DFT results

ZrYSb [I4/mmm] by GAM → DOS near E_F (about ±0.4 eV) 0.937 states/eV per atom
wurtzite beryllium sulfide, (0001) plane strained biaxially by +1% by DFT-r2SCAN → volume per atom 14.7 Å3/atom
CaCu2Si [P63/mmc] by DFT-r2SCAN → phonon-limited in-plane resistivity ρ_ab at room temperature 9.179 uOhm cm, phonon-limited electrical resistivity ρ_c at room temperature 38.51 uOhm cm, electron-phonon coupling strength λ 0.365, mean free path of electrons at room temperature 11.66 nm
LaSr2Si6 [P6/mmm] by DFT-r2SCAN → volume per atom 22.3 Å3/atom
Al2B4AsP5 [Cm] by PET-OMat-S (machine-learned potential) → incompressibility 111 GPa
CoSi2 (cobalt disilicide) [I4/mcm], external pressure of 4.5 GPa by DFT (LDA) → DOS near E_F (about ±0.2 eV) 0.334 states/eV per atom
Sn2LaBaO6 [Fm-3m] by DFT-r2SCAN → volume per atom 14.5 Å3/atom
Zn2PdY3 [P-3m1] by DFT-PBEsol → incompressibility 78 GPa
Al5Ni4Co [P4/mmm] by DFT-r2SCAN → resistivity ρ at 300 K 7.7 uOhm cm
In2ZnGeN4 [I-42m] by PBE0 → calculated minimum vertical band gap 2.153 eV
Zn4CdMg3S8 [P3m1] by PET-OMAD-S (machine-learned potential) → second-order elastic constant C44 18.35 GPa, ν_VRH 0.343, longitudinal sound velocity v_l (polycrystalline) 5.254 km s⁻¹, polycrystalline transverse sound velocity 2.571 km s⁻¹, Debye temperature from elastic wave velocities 311.2 K
TlNaS [P4/nmm] by rev-vdW-DF2 → formation energy per atom -0.74 eV atom⁻¹
ScZn2SbO6 [R3] by r²SCAN+D3(BJ)-ATM → volume per atom 11.0 Å3/atom
InCaGeH [P3m1] by DFT-PBEsol → G_H 31.66 GPa, modulus of elasticity (Hill average) 77.65 GPa, second-order elastic constant C11 117.4 GPa, second-order elastic constant C12 39.09 GPa, second-order elastic constant C13 22.48 GPa
PdNiZr4 [I422] by DFT-PBEsol → lowest zone-center optical phonon frequency (negative if imaginary) 115.6 cm^-1
4H-silicon carbide, (10-10) plane strained biaxially by +1.5% by r²SCAN+D3(BJ) → calculated minimum vertical band gap 3.714 eV [experimental value: unstrained SiC (3C, F-43m): smallest direct gap = 6.0 eV (298 K)]
LaTaO4 (lanthanum tantalate) [I4_1/a], (001) plane strained biaxially by +3.6% by DFT-r2SCAN → lowest zone-center optical phonon frequency (negative if imaginary) 84.78 cm^-1
ZnCd2MgTe4 [R3m] by SG4 → calculated bandgap 0.87 eV
W2SiGe [Pmmm] by DFT-HSE06 (remark: without LO-TO splitting) → highest optical phonon frequency at Γ 337 cm^-1
chalcopyrite ZnSiSb2 by rev-vdW-DF2 → electron band mass 0.02 m_0
Ga3Mg [Pm-3m] by DFT (LDA) → volume per atom 17.2 Å3/atom
BiPb2Ba4AsSb2 [Pm] by DFT-HSE06 → formation energy per atom -0.85 eV atom⁻¹
GeC [R-3m], -1.5% biaxial strain in the (0001) plane, other dimensions held by GFN1-xTB (tight binding) → strain-induced change in total energy 6.804 meV per atom, average in-plane normal stress (+ tensile, − compressive) -5.846 GPa
TlK2Cl3 [Immm], (100) plane strained biaxially by +1.5% by SevenNet-0 (machine-learned potential) → lowest zone-center optical phonon frequency (negative if imaginary) 36.61 cm^-1
AlLa2Si2 [Immm] by PET-OMat-S (machine-learned potential) → incompressibility 67 GPa
Ti2WS5Te [P3m1], in the unit cell of WMo2S5Te by HSEsol → magnetization M 0.10 μB per atom
CoRh4Ti5 [P4/mmm] by DFT-PBEsol → lowest zone-center optical phonon frequency (negative if imaginary) 54.22 cm^-1
TiCu3Al2 [P4/mmm] by PET-OMat-S (machine-learned potential) → volume per atom 13.6 Å3/atom
Al2RaBr6 [R3] by HSE06+D3(BJ) → incompressibility 10 GPa
Sn4Cu2Pd [R-3m] by DFT-r2SCAN → DOS near E_F (about ±0.2 eV) 0.348 states/eV per atom
Cu2AuLa [R3m] by DFT-r2SCAN → formation energy per atom -0.37 eV atom⁻¹
V3Ta2HfC6 [P4mm] by DFT-PBEsol → formation energy per atom -0.56 eV atom⁻¹